r2SCAN meta-GGA run on Ba6Nb4O18Sn (space group R-3m, rhombohedral) finished: static εr = 31
r2SCAN meta-GGA run on AgBO4Si (space group I-4, tetragonal), T = 600 K finished: lattice thermal conductivity along the a axis = 4.4 W m⁻¹ K⁻¹, lattice contribution to the b-axis thermal conductivity = 4.4 W m⁻¹ K⁻¹, κ_lat (c axis) = 3.5 W m⁻¹ K⁻¹
r²SCAN+rVV10 run on AlBiO3 (space group R-3, rhombohedral) finished: 298 K rms displacement ⟨u_c²⟩^(1/2) of bismuth atoms = 0.130 angstrom, root mean square atomic displacement (Bi, ⊥ c, 298 K) = 0.082 angstrom, 298 K rms displacement ⟨u_c²⟩^(1/2) of aluminum atoms = 0.146 angstrom, root mean square atomic displacement (Al, ⊥ c, 298 K) = 0.064 angstrom, 298 K rms displacement ⟨u_c²⟩^(1/2) of oxygen atoms = 0.153 angstrom, root mean square atomic displacement (O, ⊥ c, 298 K) = 0.077 angstrom
r2SCAN meta-GGA run on Ag2MgCr2O8 (space group Amm2) (remark: without LO-TO splitting) finished: ω_max(Γ) = 962 cm-1
r²SCAN+U run on Mg6MnO8 (space group Fm-3m) finished: mean linear CTE at 300 K = 9.4 ppm/°C, average linear CTE (300–1000 K) = 11.7 ppm/°C, full-QHA average linear expansion coefficient α at 300 K = 9.8 ppm/°C, mode-averaged Grüneisen parameter ⟨γ⟩ at T = 300 K = 1.36, (∂P/∂T)_V at 300 K = 4.1 MPa/K, relative volume increase due to zero-point motion = 1.10 % of volume
r2SCAN meta-GGA run on AlCZr3 (space group Cmcm, orthorhombic) finished: mean force-constant self-term for Zr = 179 N/m, mean force-constant self-term for Al = 107 N/m, mean force-constant self-term for C = 182 N/m
r²SCAN+rVV10 run on TeO2 (space group C2/c), at 600 K finished: κph = 3.1 W m⁻¹ K⁻¹, kL (no isotope scattering) = 3.1 W m⁻¹ K⁻¹, κph with boundary scattering for 100 nm grains = 2.5 W m⁻¹ K⁻¹, lattice thermal diffusivity (D_lat) = 1.2 mm²/s, volumetric heat capacity at constant volume = 2.50 MJ/(m³ K), Cv-weighted anharmonic phonon linewidth as % of frequency = 4.5
HSE06 with spin–orbit coupling run on CaMgSn (space group Pnma, orthorhombic) finished: equilibrium electron-hole pair density of the undoped crystal at 300 K = 4e+19 cm⁻³, equilibrium electron-hole pair density of the undoped crystal at 600 K = 6.4e+19 cm⁻³, equilibrium electron-hole pair density of the undoped crystal at 900 K = 1e+20 cm⁻³
r²SCAN and r²SCAN+rVV10 run on MoSSe (space group P-6m2, hexagonal) finished: maximum Pockels coefficient r_max = 0.18 pm/V, maximum electro-optic figure of merit n³r = 11.3 pm/V, largest n³r divided by the dielectric constant along the field = 0.72 pm/V
r2SCAN meta-GGA run on Cu2Si2Y (space group I4/mmm, tetragonal) finished: free-carrier plasma frequency = 5.1 eV, rms Fermi velocity = 0.82 ×10⁶ m/s, logarithmic moment ωln of the Eliashberg function = 22 meV, Allen–Dynes root-mean-square phonon frequency ω2 = 28 meV, λ⟨ω²⟩ = 180 meV², energy below which phonons contribute 50% of the EPC constant λ = 19 meV
HSE06 with spin–orbit coupling run on 6H-H3MgRb, holes finished: (PF/τ)_max (300 K) = 12 ×10¹⁰ W/(m K² s), (PF/τ)_max (600 K) = 30 ×10¹⁰ W/(m K² s), (PF/τ)_max (900 K) = 40 ×10¹⁰ W/(m K² s)
r2SCAN meta-GGA run on La2O2Te (space group P6_3/mmc, hexagonal), T = 300 K finished: κph = 7.2 W m⁻¹ K⁻¹, kL (no isotope scattering) = 7.3 W m⁻¹ K⁻¹, κph with boundary scattering for 100 nm grains = 4.6 W m⁻¹ K⁻¹, lattice thermal diffusivity (D_lat) = 4.4 mm²/s, volumetric heat capacity at constant volume = 1.66 MJ/(m³ K), Cv-weighted anharmonic phonon linewidth as % of frequency = 2.3